Computed values

At the ωB97M-V/C-PCM//B3LYP-D4 level, the aqueous cleavage of the Sn-O bond of Sn(CH3)(OH)2-OSn(OH)2CH3 (a cluster model of a tin-oxo resist) by H3PO4 (3 further explicit waters, etchant at 1 mol/L, an alternative to the lowest path found, a path on which the metal first binds the new group) (remark: this method missed its lab check; rough, as a constrained structure stands in for a saddle; the metal has fewer neighbors than in many solids, so may react far more easily than its film; the metal may hold too few waters; ωB97M-V's barriers on metals are below measured ones; forms with a further bridge, which can be much lower, were left out) shows a Gibbs energy barrier at 25 °C (largest rise from the reactants or any minimum reached first) of 27.4 kJ/mol. At the DLPNO-CCSD(T)/CBS//B3LYP-D4 plus ωB97M-V/SMD solvation level, the aqueous cleavage of the Si-As bond of SiF3-AsH2 (a cluster model of arsenic-doped silicon) by F⁻ (plus 3 explicit H2O, etchant conc. 1 M, proceeding associatively) (remark: this method missed its lab check) shows a Gibbs energy barrier at 25 °C (largest rise from the reactants or any minimum reached first) of 48.3 kJ/mol and a log10 of the Eyring rate per bond in s⁻¹ (25 °C, 1 mol/L of etchant) of 4.3. At the ωB97M-V/C-PCM//B3LYP-D4 level, the aqueous oxidation of the Si-H bond of Si(OSiH3)3-H (a cluster model of silicon's native oxide) by Br2 (3 further explicit waters, etchant at 1 mol/L, one-step oxidation) (remark: this method missed its lab check) shows a Gibbs energy barrier at 25 °C (largest rise from the reactants or any minimum reached first) of 67.1 kJ/mol and a log10 of the Eyring rate per bond in s⁻¹ (25 °C, 1 mol/L of etchant) of 1.0. At the r2SCAN-D4/SMD//B3LYP-D4 level, the aqueous cleavage of the Ti-N bond of Ti(OOH)(OH)2-NHTi(OH)3 (a cluster model of titanium nitride in peroxide) by water (hydrolysis in pure H₂O, 3 explicit waters in addition to the reactants) (remark: this method missed its lab check; the metal has fewer neighbors than in many solids, so may react far more easily than its film; the metal may hold too few waters; ωB97M-V's barriers on metals are below measured ones; forms with a further bridge, which can be much lower, were left out) shows a Gibbs energy barrier at 25 °C (largest rise from the reactants or any minimum reached first) of 15.7 kJ/mol and a log10 of the Eyring rate per bond in s⁻¹ (25 °C, in pure water) of 10.0. At the ωB97M-V/SMD//B3LYP-D4 level, the oxidation of the Si–Ge bond in the SiGe cluster model Si(GeH3)(OH)2-GeH3 by HO2⁻ in water (reactants plus 6 explicit H2O, etchant conc. 1 M, multistep oxidative route) (remark: this method missed its lab check; ωB97M-V's barriers for Ge and SiGe are far above those from measured etch rates) shows a Gibbs energy barrier at 25 °C (largest rise from the reactants or any minimum reached first) of 38.6 kJ/mol, a log10 of the Eyring rate per bond in s⁻¹ (25 °C, 1 mol/L of etchant) of 6.0 and a log10 of the second-order Eyring rate constant per bond in L mol⁻¹ s⁻¹ (25 °C, dilute limit) of 9.0. According to ωB97M-V/SMD//B3LYP-D4, OH⁻-mediated aqueous cleavage of the Si-O bond, deposited-SiO2 cluster model Si(OH)3-OC2H5 (plus 3 explicit H2O, etchant conc. 1 M, proceeding associatively) (remark: this method missed its lab check) has a Gibbs energy barrier at 25 °C (largest rise from the reactants or any minimum reached first) of 48.3 kJ/mol, a log10 of the Eyring rate per bond in s⁻¹ (25 °C, 1 mol/L of etchant) of 4.3 and a log10 of the second-order Eyring rate constant per bond in L mol⁻¹ s⁻¹ (25 °C, dilute limit) of 6.0. According to ωB97M-V/C-PCM//B3LYP-D4, the Si–Si oxidation reaction between the ClO⁻ anion and the Si(SiH3)2F–SiH3 molecular cluster model of silicon in water (3 additional explicit water molecules, 1 M etchant, stepwise oxidation, alternative to the lowest pathway found) (remark: this method missed its lab check; rough, as a constrained structure stands in for a saddle; only the oxidant's O transfer was searched, and its Cl transfer may be much faster) has a Gibbs energy barrier at 25 °C (largest rise from the reactants or any minimum reached first) of 46.3 kJ/mol. According to r2SCAN-D4/SMD//B3LYP-D4, the breaking of the silicon-silicon bond in SiF3-SiH2F (a molecular model of silicon) by the HF2⁻ ion in water (plus 3 explicit H2O, etchant conc. 1 M, proceeding associatively) (remark: this method missed its lab check) has a Gibbs energy barrier at 25 °C (largest rise from the reactants or any minimum reached first) of 53.8 kJ/mol and a log10 of the Eyring rate per bond in s⁻¹ (25 °C, 1 mol/L of etchant) of 3.4. At the LC-ωPBE-D3(BJ)/SMD//B3LYP-D4 level, the wet-etch step in which aqueous OH⁻ breaks the Ge-O bond of the GeO2 cluster model Ge(OH)3-OGe(OH)3 (no added explicit waters, c(etchant) = 1 mol dm⁻³, via an associative pathway) (remark: this method missed its lab check; with so few waters the barrier may be far off) shows a Gibbs energy barrier at 25 °C (largest rise from the reactants or any minimum reached first) of 33.5 kJ/mol and a log10 of the Eyring rate per bond in s⁻¹ (25 °C, 1 mol/L of etchant) of 6.9. According to r2SCAN-D4/SMD//B3LYP-D4, the aqueous oxidation of the Si-Si bond of SiF-Si at a corner of a ten-atom cage cut from silicon and capped with H, as on a (111) face (a cluster model of silicon) by H2SO5 (3 further explicit waters, etchant at 1 mol/L, its parts already together, one-step oxidation) (remark: this method missed its lab check) has a Gibbs energy barrier at 25 °C (largest rise from the reactants or any minimum reached first) of 75.2 kJ/mol and a log10 of the Eyring rate per bond in s⁻¹ (25 °C, 1 mol/L of preassociated etchant) of -0.4. According to ωB97M-V/C-PCM//B3LYP-D4, the oxidation of the Si-Si bond in the silicon cluster model SiH2F-SiH3 by aqueous H2O2/HF (one-step oxidation mechanism, with 3 additional explicit waters, etchant as a preformed complex at 1 M) (remark: this method missed its lab check) has a Gibbs energy barrier at 25 °C (largest rise from the reactants or any minimum reached first) of 84.6 kJ/mol and a log10 of the Eyring rate per bond in s⁻¹ (25 °C, 1 mol/L of preassociated etchant) of -2.0. According to LC-ωPBE-D3(BJ)/SMD//B3LYP-D4, the aqueous cleavage of the Sc-N bond of Sc(OH)2(H2O)-NHSc(OH)2(H2O) (a cluster model of ScN) by H3PO4 (3 further explicit waters, etchant at 1 mol/L, a path on which the metal first binds the new group) (remark: this method missed its lab check; the metal has fewer neighbors than in many solids, so may react far more easily than its film; the metal may hold too few waters; ωB97M-V's barriers on metals are below measured ones; forms with a further bridge, which can be much lower, were left out) has a Gibbs energy barrier at 25 °C (largest rise from the reactants or any minimum reached first, even off the path) of 67.1 kJ/mol and a log10 of the Eyring rate per bond in s⁻¹ (25 °C, 1 mol/L of etchant) of 1.0. According to ωB97M-V/SMD//B3LYP-D4, the Si-H bond of Si(OH)3-H broken by aqueous HF2⁻ in the presence of NH4⁺ (3 extra explicit H2O, [preassociated etchant] = 1 M, associative mechanism) (remark: this method missed its lab check) has a Gibbs energy barrier at 25 °C (largest rise from the reactants or any minimum reached first) of 60.9 kJ/mol and a log10 of the Eyring rate per bond in s⁻¹ (25 °C, 1 mol/L of preassociated etchant) of 2.1. According to ωB97M-V/SMD//B3LYP-D4, the oxidation of Si(OH)-H at its Si-H bond, on an edge of an H-capped ten-atom cage cluster of silicon mimicking the (100) face, by H2O2 with HCl in aqueous solution (3 further explicit H2O molecules, [etchant] 1 M, preassociated, alternative path, one-step oxidation pathway) (remark: this method missed its lab check; probably too high, as this functional overestimates saddles with a long O-O bond) has a Gibbs energy barrier at 25 °C (largest rise from the reactants or any minimum reached first) of 115.0 kJ/mol. According to ωB97M-V/SMD//B3LYP-D4, the aqueous oxidation of the Si-Sb bond of SiH2(OH)-SbH2 (a cluster model of antimony-doped silicon) by H2O2 with HF (3 further explicit waters, etchant at 1 mol/L, its parts already together, a second alternative to the lowest path found, multistep oxidation) (remark: this method missed its lab check) has a Gibbs energy barrier at 25 °C (largest rise from the reactants or any minimum reached first) of 103.2 kJ/mol. According to PBE0-D3(BJ)/SMD//B3LYP-D4, wet-chemical scission of the germanium silicate model compound GeF3–OSi(OH)3 at its Ge–O linkage by HF combined with H3O⁺ in aqueous medium (3 extra explicit H2O, [preassociated etchant] = 1 M, associative mechanism) (remark: this method missed its lab check) has a Gibbs energy barrier at 25 °C (largest rise from the reactants or any minimum reached first) of 33.7 kJ/mol and a log10 of the Eyring rate per bond in s⁻¹ (25 °C, 1 mol/L of preassociated etchant) of 6.9. According to ωB97M-V/SMD//B3LYP-D4, the aqueous cleavage of the Si-O bond of Si(OSiH3)(OH)2-OH (a cluster model of SiO2) by H3PO4 with H3O⁺ (3 further explicit waters, etchant at 1 mol/L, its parts already together, associative path) (remark: this method missed its lab check) has a Gibbs energy barrier at 25 °C (largest rise from the reactants or any minimum reached first) of 67.7 kJ/mol and a log10 of the Eyring rate per bond in s⁻¹ (25 °C, 1 mol/L of preassociated etchant) of 0.9. According to r2SCAN-D4/SMD//B3LYP-D4, the Hf-O bond cleavage of the Hf silicate cluster model Hf(OSiH3)2(OH)-OSiH3 by acid hydrolysis with H3O⁺ in water (3 more waters included explicitly, 1 mol dm⁻³ etchant, proceeds by hydrolysis) (remark: this method missed its lab check; the metal has fewer neighbors than in many solids, so may react far more easily than its film; the metal may hold too few waters; ωB97M-V's barriers on metals are below measured ones; forms with a further bridge, which can be much lower, were left out) has a Gibbs energy barrier at 25 °C (largest rise from the reactants or any minimum reached first) of 59.9 kJ/mol and a log10 of the Eyring rate per bond in s⁻¹ (25 °C, 1 mol/L of etchant) of 2.3. At the LC-ωPBE-D3(BJ)/SMD//B3LYP-D4 level, the aqueous cleavage of the Si-O bond of Si(CH2CH2CF3)(CH3)2-OSiH3 (a cluster model of a silylated oxide or low-k film) by acid hydrolysis with H3O⁺ (3 further explicit waters, etchant at 1 mol/L, an alternative to the lowest path found, direct path with no adduct) (remark: this method missed its lab check; probably too high, as the hydronium must stay beside the bond) shows a Gibbs energy barrier at 25 °C (largest rise from the reactants or any minimum reached first) of 110.5 kJ/mol. At the ωB97M-V/C-PCM//B3LYP-D4 level, hydrolysis of the Si–N bond in the silicon nitride cluster model Si(NH2)3-NH2 by water in aqueous solution (neat H₂O, associative path, 2 added explicit H₂O) (remark: this method missed its lab check; ωB97M-V's Si-N barriers are far below those from measured etch rates) shows a Gibbs energy barrier at 25 °C (largest rise from the reactants or any minimum reached first) of 82.2 kJ/mol and a log10 of the Eyring rate per bond in s⁻¹ (25 °C, in pure water) of -1.6. At the r2SCAN-D4/SMD//B3LYP-D4 level, the aqueous cleavage of the Zn-S bond of Zn(OH)(H2O)2-SH (a cluster model of ZnS) by acid hydrolysis with H3O⁺ (3 further explicit waters, etchant at 1 mol/L, hydrolysis) (remark: this method missed its lab check; the metal has fewer neighbors than in many solids, so may react far more easily than its film; the metal may hold too few waters; ωB97M-V's barriers on metals are below measured ones) shows a Gibbs energy barrier at 25 °C (largest rise from the reactants or any minimum reached first) of 55.9 kJ/mol and a log10 of the Eyring rate per bond in s⁻¹ (25 °C, 1 mol/L of etchant) of 3.0. At the ωB97M-V/C-PCM//B3LYP-D4 level, SiH(SiH3)(OH)-SiH3 + OH⁻ + N(CH3)4⁺ (aqueous Si–Si cleavage, Si cluster model) (3 extra explicit H2O, [preassociated etchant] = 1 M, associative mechanism) (remark: this method missed its lab check) shows a Gibbs energy barrier at 25 °C (largest rise from the reactants or any minimum reached first) of 54.4 kJ/mol and a log10 of the Eyring rate per bond in s⁻¹ (25 °C, 1 mol/L of preassociated etchant) of 3.3. At the PBE0-D3(BJ)/SMD//B3LYP-D4 level, the Sn-O bond cleavage of the Sn silicate cluster model SnF3-OSi(OH)3 by acid hydrolysis with H3O⁺ in water (3 more waters included explicitly, 1 mol dm⁻³ etchant, proceeds by hydrolysis) (remark: this method missed its lab check; the metal has fewer neighbors than in many solids, so may react far more easily than its film; the metal may hold too few waters; ωB97M-V's barriers on metals are below measured ones; forms with a further bridge, which can be much lower, were left out) shows a Gibbs energy barrier at 25 °C (largest rise from the reactants or any minimum reached first) of 58.4 kJ/mol and a log10 of the Eyring rate per bond in s⁻¹ (25 °C, 1 mol/L of etchant) of 2.6. At the ωB97M-V/SMD//B3LYP-D4 level, the aqueous cleavage of the Si-Si bond of SiH(OSiH3)2-SiH3 (a cluster model of silicon's native oxide) by HF with H3O⁺ (with 3 additional explicit waters, etchant as a preformed complex at 1 M, direct adduct-free alternative to the lowest pathway located) (remark: this method missed its lab check) shows a Gibbs energy barrier at 25 °C (largest rise from the reactants or any minimum reached first) of 128.1 kJ/mol.